Simulation summary

Crystal  Space group  Case  Theory  Remark  Formation enthalpy [eV/atom]  experiment
LaO₄Ta  P4̄m2  -  SevenNet-l3i5 (machine-learned potential)  -  -2.91  -
BaO₆SrTi₂  P4/mmm  -  AM05  doubtful: it includes the strain energy of another functional's geometry  -3.24  -
Au₂Ni₃Sn₂  Cm  -  DFT-LDA  -  -0.05  -
TiMoCN  R3m  -  GGA-PBEsol  -  -0.87  -
AuAsO2  R-3m  -  MACE-MPA-0 (machine-learned potential)  -  -0.57  -
PtS₄Ta  C2/m  -  rev-vdW-DF2  -  -0.80  -
post-perovskite CaO₃Ru  -  -  GGA-PBEsol  -  -1.89  -
TaNbMoP3  P3m1  -  GGA-PBE  doubtful: it includes the strain energy of another functional's geometry  -0.86  -
GeNi₆Pd₂Si₇  Pm  -  MS2  doubtful: it includes the strain energy of another functional's geometry  -0.37  -
Na2Bi2Te3Se  Imm2  -  SCAN  doubtful: it includes the strain energy of another functional's geometry  -0.55  -
Si₂Sn  I4₁/amd  -  SevenNet-0 (machine-learned potential)  doubtful: it relaxed to a cell whose proportions differ from the given one's by over 8%  0.30  -
ordered Ta₀.₅Nb₀.₅N  Pmm2  -  GGA-PBE  doubtful: it includes the strain energy of another functional's geometry  -1.16  -
AlGaCdS4  -  sheet  WC  doubtful: it includes the strain energy of another functional's geometry  -0.65  -
B₅N₂P₃  Imm2  -  PET-OMAD-S (machine-learned potential)  -  -0.44  -
AlBiC₂Ti₄  P6̄m2  -  GGA-PBEsol  -  -0.66  -
Ag₂Au₃In₂Sn₃  Pm  -  WC  doubtful: it includes the strain energy of another functional's geometry  -0.06  -
Ti3Ir3GeSi2  P-62m  -  RPBE  doubtful: it includes the strain energy of another functional's geometry  -0.79  -
ordered AgCl₀.₂₅I₀.₇₅  P3m1  -  PBE+D3(BJ)  -  -0.39  -
calcite-type BFeO₃  -  ferromagnetic  GGA-PBEsol  -  -1.81  -
Cu₂Na₂O₆Te  C2/m  -  SevenNet-0 (machine-learned potential)  -  -1.14  -
AlAsIn₃Sb₃  R3m  -  DFT-LDA  doubtful: it includes the strain energy of another functional's geometry  -0.10  -
Na4BaS2Cl2  P4/mmm  -  GGA-PBE  -  -1.48  -
Sn2GeSi  Pmm2  -  GGA-PBEsol  -  0.11  -
Al₂Ga₃InP₆  P4̄m2  -  GGA-PBEsol  -  -0.41  -
ReS₃SeV  P3m1  -  optB88-vdW  doubtful: it includes the strain energy of another functional's geometry  -0.66  -
BiMgRb  P4/nmm  -  GGA-PBEsol  -  -0.50  -
Cd₄PbTe₅  C2/m  -  DFT-LDA  -  -0.25  -
TaSe2  Pa-3  -  optB88-vdW  -  -0.39  -
Cr2SeTe  P-3m1  -  GGA-PBEsol  doubtful: it includes the strain energy of another functional's geometry  -0.04  -
ZrSn3O8  P-4m2  -  GGA-PBE  -  -2.04  -
HfNbN2  P-3m1  -  r²SCAN  -  -1.63  -
YN  P-6m2  -  PET-OMAD-S (machine-learned potential)  -  -1.41  YN (fcc, Fm-3m): formation enthalpy -71.5 kcal/mol (298 K)